First-principles data

When Ba7Br2Cl12 in P-6 is calculated with r2SCAN+rVV10, the ΔE<sub>f</sub> is -2.94 eV atom⁻¹.
We ran r2SCAN meta-GGA on Sn<sub>2</sub>Rh<sub>2</sub>Ba in P4/nmm, #129 and found that its ΔE<sub>f</sub> is -0.64 eV atom⁻¹.
When TcMgEu<sub>2</sub>O<sub>6</sub> in C2/m, #12 is calculated with r2SCAN meta-GGA, the ΔE<sub>f</sub> is -2.75 eV atom⁻¹.
We ran r2SCAN meta-GGA on ScCoPtGa in F-43m and found that its ΔE<sub>f</sub> is -0.78 eV atom⁻¹.
We ran r2SCAN+rVV10 on Ag<sub>3</sub>K<sub>4</sub>Br<sub>10</sub> in I4/mmm, #139 and found that its ΔE<sub>f</sub> is -1.10 eV atom⁻¹.
When RaB2O4 in Pbcn is calculated with r2SCAN meta-GGA, the ΔE<sub>f</sub> is -2.83 eV atom⁻¹.
We ran r2SCAN+U on CeCs<sub>3</sub>F<sub>6</sub> in Fm-3m, #225 and found that its ΔE<sub>f</sub> is -3.48 eV atom⁻¹.
When ordered Ag<sub>3</sub>Ga<sub>0.5</sub>Al<sub>0.5</sub> in P4/mmm, #123 is calculated with r2SCAN meta-GGA, the ΔE<sub>f</sub> is 0.00 eV atom⁻¹.
We ran r2SCAN+rVV10 on AgLaSe<sub>2</sub> in Cc, #9 and found that its ΔE<sub>f</sub> is -1.43 eV atom⁻¹.
When Cu<sub>5</sub>Pd<sub>4</sub>Ti in P-1, #2 is calculated with r2SCAN meta-GGA, the ΔE<sub>f</sub> is -0.25 eV atom⁻¹.
When Pt3GaO8 in R-3m is calculated with r2SCAN+rVV10, the ΔE<sub>f</sub> is -0.82 eV atom⁻¹.
When Al<sub>3</sub>Ir<sub>4</sub>Ta in P4/mmm, #123 is calculated with r2SCAN meta-GGA, the ΔE<sub>f</sub> is -0.98 eV atom⁻¹.